Calculated properties

At the HSE06-D3//r2SCAN+rVV10 level, AlMe2Cl adsorbed on fluorinated wurtzite ZnO(0001), with 5.6 bridging F per nm² (coverage 0.92 × 10¹⁴ cm⁻², molecular state) (remark: not checked against measurements; the slab has an unscreened polarization field; counts from the monomer, though the vapour can be largely dimers; at best metastable, as a reacted form is lower in r2SCAN+rVV10; a bond of the surface opens) shows an Ead (negative values indicate attraction to the surface) of -2.59 eV.

According to rev-vdW-DF2, TaNBr adsorbed on N-terminated ε-TaN(10-11) has a shortest interfacial Ta–N bond, adsorbate Ta to surface N of 1.97 Å, a shortest Ta(adsorbate)–Ta(surface) bond length of 2.86 Å, a shortest interfacial N–Ta bond, adsorbate N to surface Ta of 2.12 Å, an intra-adsorbate Ta–Br bond length of 2.47 Å and an intra-adsorbate Ta–N bond length of 1.89 Å.

According to harmonic transition-state theory on rev-vdW-DF2, the reaction RhCp(CO)2* → Rh(CO)2* + (Cp)* on Rh(111) precovered with 1.3 (Cp) per nm² (surface cell area 1.57 nm²) (remark: this method missed its lab check on clean surfaces' barriers; it may split as it lands; DFT didn't follow the whole path; may be too fast, as any rise to the separated fragments isn't counted) has a log10 of the forward rate coefficient in s⁻¹ at 200 °C of 7.3, a log10 of the forward rate coefficient in s⁻¹ at 300 °C of 8.2 and a log10 of the forward rate coefficient in s⁻¹ at 400 °C of 8.9.

According to HSE06-D3(BJ)//r2SCAN+rVV10, gaseous InH2F (remark: only r2SCAN+rVV10 has a lab check's verdict) has a ΔE_dim per dimer, negative when the dimer is bound of -1.95 eV.

According to HSE06 (partly with r2SCAN force constants) + T-matrix and Boltzmann transport, a vacancy on Al's site in wurtzite AlN [P63mc] (charge -3, no free-carrier scattering, 1e20 defects/cm³) (remark: the same calculation in r2SCAN missed its lab check on dopants that give free carriers; the defect's scattering is probably a little low; a lower structure may have been missed; this charge state may not be the stable one) has a mean defect-induced phonon scattering rate at 2 THz of 1.6 ns⁻¹, a mean defect-induced phonon scattering rate at 3 THz of 12 ns⁻¹, a mean defect-induced phonon scattering rate at 4 THz of 54 ns⁻¹, a mean defect-induced phonon scattering rate at 6 THz of 150 ns⁻¹, a mean defect-induced phonon scattering rate at 8 THz of 170 ns⁻¹ and a mean defect-induced phonon scattering rate at 12 THz of 140 ns⁻¹.

At the ωB97M-V//PBE0-D3(BJ) level, the gas-phase reaction Be(NMe2)2 → BeH(NMe2) + MeN=CH2 (remark: not checked against measurements) shows a reaction enthalpy at 298 K of 183.4 kJ/mol, a ΔrG (298 K, 1 bar) of 132 kJ/mol, a ΔrG (500 K, 1 bar) of 96 kJ/mol and a ΔrG (700 K, 1 bar) of 59 kJ/mol.

According to rev-vdW-DF2//r2SCAN+rVV10, the reaction Ca* + Hacac(g) → Ca(acac)* + H* (on O) at a top Ca atom (originally bonded to 5 O) on clean CaO(100) (1.37 nm² surface cell) (remark: not checked against measurements) has a ligand-uptake reaction energy of -1.92 eV.

At the r2SCAN level, ruthenium aluminide [#221] (under [110] uniaxial tensile stress) (remark: run without spin, though a magnetic state lies lower at the highest stress; past the first instability in r2SCAN) shows a Ru-Al bond length (most elongated bond of this type) under a tensile strain of 17.5% of 2.865 Å, a Ru-Al bond length (most elongated bond of this type) under a tensile strain of 20% of 2.910 Å, a Ru-Al bond length (most elongated bond of this type) under a tensile strain of 22.5% of 2.955 Å, a Ru-Al bond length (most elongated bond of this type) under a tensile strain of 25% of 3.000 Å, a Ru-Al bond length (most elongated bond of this type) under a tensile strain of 27.5% of 3.046 Å and a Ru-Al bond length (most elongated bond of this type) under a tensile strain of 30% of 3.091 Å.

At the RPBE level, a lone tungsten adatom on a pseudomorphic Ag monolayer film on Pt(111) (remark: not checked against measurements; the added element's arrangement is assumed) shows a lowest hopping diffusion barrier of 0.035 eV.

According to DD-RSH-CAM, a Zr substitutional on Ge (Zr_{Ge}) in ordered GeSe₀.₇₅S₀.₂₅ [#2] (at the 2i position of the ordered alloy, a site surrounded by 1 S and 2 Se atoms at 2.53 Å on average) (remark: a lower state may be missing; less sure for a partly filled d or f shell) has a transition level ε(+2/+1) measured from the VBM of 0.53 eV, a transition level ε(+2/+1) measured down from the CBM of 0.89 eV, a transition level ε(+1/0) measured from the VBM of 1.16 eV and a transition level ε(+1/0) measured down from the CBM of 0.25 eV.

According to binary-encounter-Bethe (BEB) theory on Hartree-Fock orbitals with an ωB97M-V threshold, gaseous FeCl(CO)4 (name: tetracarbonylchloroiron) (remark: not checked against measurements; Hartree-Fock's electronic state may differ from DFT's) has a σ_ion (total, electron impact, 10 eV) of 0.127 Å², a σ_ion (total, electron impact, 12 eV) of 0.397 Å², a σ_ion (total, electron impact, 15 eV) of 1.42 Å², a σ_ion (total, electron impact, 20 eV) of 3.44 Å², a σ_ion (total, electron impact, 30 eV) of 8.12 Å² and a σ_ion (total, electron impact, 50 eV) of 13.0 Å².

At the r2SCAN + T-matrix and Boltzmann transport level, a Pt substitutional on In (Pt_{In}) in bixbyite indium oxide (1 × 10²⁰ cm⁻³ defects in the +1 charge state on S₆ indium sites, excluding phonon scattering by free carriers) (remark: this method missed its lab check on dopants that give free carriers) shows a phonon thermal conductivity at 300 K with the defect's mass mismatch but unchanged force constants of 12.4 W/m·K.